Calculated properties

reaction Ti(N(CH3)2)2(NH2)Cl* → Ti(N(CH3)2)2Cl* + NH2* on N/Ti-terminated TiN(100); optB88-vdW//rev-vdW-DF2 (remark: this method puts whole depositions too far uphill); surface reaction energy ΔE, each adsorbate in its own cell: 1.41 eV
a-SiO$_2$ (4.1 Si-CH$_3$/nm²), etch step (*O)3Si(CH3) + HF(g) + HF(g) → (*O)2SiF(CH3) + *OH + HF(g) (HF breaking the Si-O back bond, with a second HF as the proton's relay), initial d(Si-O) = 1.62, 1.64, 1.67 Å and d(Si-C) = 1.85 Å at the reacting Si, 1.62 Å bond broken, cell area 1.45 nm²; RPBE//r²SCAN+rVV10 (remark: not checked against measurements; may include the release of crowding strain; one patch of a glass that a learned potential made; one site of one small amorphous model); ΣE(isolated products) − ΣE(isolated reactants): -0.02 eV; energy of the adsorbed products relative to the separated reactants: -0.19 eV
amorphous HfO2 with 6.7 OH per nm², reaction OH* + FC6H4NH2 → C6H5FN* + H2O, 1.19 nm² cell; ωB97M-V//r²SCAN+rVV10 (remark: not checked against measurements; one patch of a glass that a learned potential made); reaction energy before product desorption, relative to the separated reactants: -0.41 eV; ΔE$_r$ for non-interacting reactants going to non-interacting products: 0.50 eV; overall reaction energy, separated reactants to separated products (annealed surface): 0.19 eV; E$_{des}$ of the gaseous product: 0.91 eV
clean stepped Si(001)-2×1 with rebonded SB steps, reaction SiHCl(g) → SiHCl* (addition to dangling bonds; the Si atom bridges the two sites) at the two atoms of the upper terrace's last dimer (bare Si and bare Si), 4.73 nm² surface cell; rev-vdW-DF2//r²SCAN+rVV10 (remark: not checked against measurements; the steps were kept buckled, though a level form with spins is lower in some methods); E(product) − E(separated reactants): -2.79 eV
the reaction MoBr3* → MoBr2* + Br* on Mo(111); RPBE//rev-vdW-DF2 (remark: this method puts whole depositions too far uphill); surface reaction energy ΔE, each adsorbate in its own cell: -0.46 eV
decomposition of adsorbed Mo(NH$_3$)(CO) to adsorbed Mo(NH$_3$) and CO over the Mo/N-terminated (001) surface of β-Mo$_2$N; rev-vdW-DF2 (remark: this method puts whole depositions too far uphill); surface reaction energy ΔE, each adsorbate in its own cell: 0.10 eV
carbon-doped oxide (SiCOH) with two CH3 for every three Si (amorphous Si$_{27}$C$_{18}$O$_{45}$H$_{54}$ model), reaction Si-CH3 + NH3 → Si-NH2 + CH4 of one molecule with one Si-CH3 bond, scissile bond of 1.83 Å chosen to give a low-energy transition structure, attacked Si center bearing 3 O and 1 C, departing C bearing 3 H and 1 Si, angled 110°, 110° and 112° from that bond; rev-vdW-DF2 on r²SCAN+rVV10 geometries (remark: the same calculation in r2SCAN+rVV10 missed its lab check on reaction energies; the glass is a bond-switching model); reaction energy ΔE (from the isolated molecule and bare glass, byproduct released as gas, negative if favorable): -0.69 eV
GaN(10$\bar{1}$0) with each topmost Ga capped by one NH$_2$ and each topmost N by one H, etch step *Ga + *NH2 + HBr(g) → *Ga-Br + NH3(g) (HBr turning NH2 into NH3), 0.99 nm² surface cell; RPBE//r²SCAN+rVV10 (remark: not checked against measurements); ΣE(isolated products) − ΣE(isolated reactants): -0.94 eV; reaction energy E$_{rxn}$ (separated reactants to separated products, best of the sites sampled): -1.09 eV
surface reaction CH$_3$CH(CH$_2$)CH$_3$_ads → CH$_3$CH(CH)CH$_3$_ads + H_ads on CoAl(110), Al/Co termination; rev-vdW-DF2 (remark: not checked against measurements); surface reaction energy ΔE, each adsorbate in its own cell: -0.47 eV
the reaction AlCl3* → AlCl2* + Cl* on Ru(0001); rev-vdW-DF2 (remark: this method puts whole depositions too far uphill); surface reaction energy ΔE, each adsorbate in its own cell: -0.38 eV
amorphous MoO$_3$ surface bearing 4.1 OH groups per square nanometer, a model of the native oxide on Mo metal, reaction O-H* + MoOF4 → O-MoF4(OH)*, 1.46 nm² supercell; rev-vdW-DF2//r²SCAN+rVV10 (remark: not checked against measurements; one patch of a glass that a learned potential made); reaction energy before product desorption, relative to the separated reactants: -0.10 eV
dissociation of adsorbed CH$_3$N(CH$_2$)CHCHN(CH$_3$)CH$_3$ into adsorbed CH$_3$N(CH$_2$)CHCHN(CH$_2$)CH$_3$ and an adsorbed H atom on Ni-terminated δ-Ni$_2$Si(100) (axes b < a < c); optB88-vdW//rev-vdW-DF2 (remark: not checked against measurements); surface reaction energy ΔE, each adsorbate in its own cell: 0.13 eV
the reaction SiHOC(CH3)(CHC(CH3)(O))* → acac* + SiH* on Si-terminated NiSi2(111), acac: acetylacetonate; RPBE//rev-vdW-DF2 (remark: not checked against measurements); surface reaction energy ΔE, each adsorbate in its own cell: 0.39 eV
reaction CCCC* → 2 C2* on Al-terminated γ-TiAl(110); optB88-vdW//rev-vdW-DF2 (remark: not checked against measurements); surface reaction energy ΔE, each adsorbate in its own cell: 0.03 eV
reaction Ru(Me-amd)2(CO)2* → Ru(Me-amd)2(CO)* + CO* on Al-terminated RuAl(100), Me-amd: N,N'-dimethylacetamidinate; r²SCAN+rVV10//rev-vdW-DF2 (remark: this method puts whole depositions too far uphill); surface reaction energy ΔE, each adsorbate in its own cell: -2.27 eV
surface reaction CH$_3$NCH$_2$_ads → CH$_3$N_ads + CH$_2$_ads on Al$_3$Ta(110), Al termination; r²SCAN+rVV10//rev-vdW-DF2 (remark: not checked against measurements); surface reaction energy ΔE, each adsorbate in its own cell: -0.73 eV